Crystal & Space group & System & Functional & Remark & Result \\
\hline
Cs2NaMnH6 & P-3m1 & - & vdW-DF-cx & - & calculated max. energy gap near EF 0.913 eV; calculated ε(lowest unoccupied) − ε(highest occupied) 0.077 eV \\
monoclinic ordered Ga₀.₄Al₀.₆As & #8 & Ga(As) (q = 0) (site 2 of 5), supercell of 30 atoms & r2SCAN meta-GGA & - & average outward breathing displacement of the defect's nearest neighbours 0.023 Å; maximum host-atom displacement Δr_max 0.054 Å \\
(110)-oriented tetragonal Ru₂PtNiAl₄ surface & #99 & 8.5 Å thick & r2SCAN meta-GGA & - & average nearest-neighbor distance 2.497 Å; height difference between the highest and lowest nuclei in the film 6.493 Å; shortest interatomic distance 2.358 Å \\
(112̄0)-oriented rhombohedral CoPtNiAl surface & #160 & 6.7 Å thick & MACE-MPA-0 (machine-learned potential) & - & γ_surf 1.7 J m⁻² \\
(010)-oriented orthorhombic WMoGe₂Si₂ surface & #38 & 4.6 Å thick & HISS & doubtful & D(E) averaged from about 0.2 eV below to about 0.2 eV above EF 0.367 states/eV per atom \\
orthorhombic WVO₄ & #60 & - & r2SCAN meta-GGA & not the ground state & unit-cell edge length a 4.495 Å; unit cell dimension b 11.59 Å; c lattice constant 4.850 Å; density ρ 7.852 g/cc; average nearest-neighbor distance 1.930 Å; shortest interatomic distance 1.881 Å \\
orthorhombic Ti₃GeN & #63 & Nᵢ (q = 0), 30-atom cell, chemical potentials of the pure elements & r2SCAN meta-GGA & - & formation enthalpy 0.1 eV \\
trigonal Zr₂TiSn₂Se₁₀ & #156 & Ti(Zr) (q = 0) (site 2 of 2), 45-atom cell, chemical potentials of the pure elements & HSE06+D3(BJ) & doubtful: it includes the strain energy of another functional's geometry & formation enthalpy 1.1 eV \\
monoclinic SbPTe₃ & #12 & - & PET-OMat-S (machine-learned potential) & doubtful: it includes the strain energy of another functional's geometry & formation energy 0.0 eV/atom \\
CoNi & - & (001) surface slab, thickness ≈ 8 Å, indexed as {10-11} in the underlying hexagonal cell, Mn substituted for the outermost Co & r2SCAN meta-GGA & - & WF 4.7 eV \\
cubic Ti₃Ga & #223 & Ge(Ga), 1 of 8 replaced & DFT (PBEsol) & - & ΔE_sub -0.4 eV \\
tetragonal CoPt₄Ni₄ & #139 & - & r2SCAN+rVV10 & doubtful: it includes the strain energy of another functional's geometry & formation energy -0.1 eV/atom \\
orthorhombic BaCu₃O₄ & #65 & Y(Ba), 1 of 4 replaced & HSE06 hybrid DFT & doubtful: the moment doesn't fit the electron count, so bands are partly filled on this k-mesh & calculated max. energy gap near EF 2.232 eV; calculated ε(lowest unoccupied) − ε(highest occupied) 0.000 eV; net spin magnetization integrated over the cell 4.75 Bohr magnetons; highest spin magnetic moment among all atomic sites 0.646 Bohr magnetons \\
ilmenite nickel(II) titanate & - & Sc(Ti), 1 of 8 replaced & MS1 & not the ground state; doubtful: it includes the strain energy of another functional's geometry & ΔE_sub 1.0 eV \\
(101̄0)-oriented hexagonal Ta₂Co₃Sn surface & #194 & 12.9 Å thick & DFT (PBEsol) & - & WF 4.5 eV \\
(100)-oriented tetragonal SrMnPdAs₂ surface & #119 & 8.3 Å thick & PBEsol+DMFT & - & largest paramagnetic-state d-shell local moment at long times 3.232 Bohr magnetons; largest instantaneous d-shell magnetic moment 3.430 Bohr magnetons \\
(001)-oriented MnP-type RhSb surface & - & 9.5 Å thick & r2SCAN+SOC & - & D(E) averaged from about 0.2 eV below to about 0.2 eV above EF 0.398 states/eV per atom \\
(110)-oriented monoclinic SrSbS₂I surface & #11 & 4.2 Å thick & SOGGA & doubtful: it includes the strain energy of another functional's geometry & γ_surf 0.2 J m⁻² \\
(100)-oriented orthorhombic Hf₂PdSi₂ surface & #71 & 7.6 Å thick & MS0 & - & calculated bandgap 0.0 eV \\
monoclinic Nb₂CoRuAl & #15 & - & HSE06 hybrid DFT & - & cell volume per atom 15 A^3/atom \\
monoclinic CsK₃Au₂Sb₂ & #6 & Au(K) (q = 0) (site 3 of 3), 32-atom cell, chemical potentials of the pure elements & MACE-MPA-0+D3(BJ) (machine-learned potential) & - & formation enthalpy 1.2 eV \\
orthorhombic ordered Sn₀.₁₂₅Ge₀.₁₂₅Si₀.₇₅ & #25 & v(Si) (q = 0) (site 3 of 6), supercell of 32 atoms & optB86b-vdW & - & net spin magnetization integrated over the cell 0.001 Bohr magnetons; highest spin magnetic moment among all atomic sites 0.000 Bohr magnetons \\
monoclinic Ni₆AlTe₂ & #8 & v(Al) (q = 0), 36-atom cell, chemical potentials of the pure elements & PET-MAD-S 1.6 (machine-learned potential) & - & formation enthalpy 4.1 eV \\
triclinic CuTiO₃ (copper titanate) & #2 & N(O) (site 3 of 3), 1 of 18 replaced & r2SCAN+D3(BJ) & - & calculated max. energy gap near EF 1.010 eV; calculated ε(lowest unoccupied) − ε(highest occupied) 0.432 eV \\